Within r2SCAN meta-GGA, CuBiS2 (Pnma) (-0.8% uniaxial strain along [001]) is found to have a strain energy per atom of 0.236 meV/atom and an applied uniaxial stress (σ > 0 for tension) of -0.425 GPa.
K2HfH6 (P-62m) (+1.5% biaxial strain in the (0001) plane) was studied in rSCAN, where its strain energy per atom equals 0.777 meV/atom and its mean in-plane stress σ∥ (positive = tensile) equals 1.371 GPa.
Within r2SCAN meta-GGA, Sr3PbO4 (Amm2) (+3% biaxial strain in the (100) plane) is found to have a strain energy per atom of 14.64 meV/atom and a mean in-plane stress σ∥ (positive = tensile) of 4.116 GPa.
SrPtTeO6 (P312) (-4.5% biaxial strain in the (0001) plane, other dimensions held) was studied in r2SCAN meta-GGA, where its strain energy per atom equals 67.83 meV/atom and its mean in-plane stress σ∥ (positive = tensile) equals -18.52 GPa.
Bi2Te2O7 (C2/m) (+1% uniaxial strain along [100]) was studied in DFT (PBEsol), where its strain energy per atom equals 0.570 meV/atom and its applied uniaxial stress (σ > 0 for tension) equals 1.136 GPa.
VMoSi3Ge (Cm) (+4.5% biaxial strain in the (100) plane) was studied in PET-MAD-S 1.6 (machine-learned potential), where its strain energy per atom equals 60.25 meV/atom and its mean in-plane stress σ∥ (positive = tensile) equals 15.17 GPa.
Within r2SCAN meta-GGA, BaCaIn2Al2Te8 (P422) (-2% biaxial strain in the (001) plane) is found to have a strain energy per atom of 4.784 meV/atom and a mean in-plane stress σ∥ (positive = tensile) of -1.108 GPa.
Within r2SCAN meta-GGA, scheelite-type SrMoO4 (I41/a) (-0.75% biaxial strain in the (001) plane) is found to have a strain energy per atom of 0.764 meV/atom and a mean in-plane stress σ∥ (positive = tensile) of -1.133 GPa.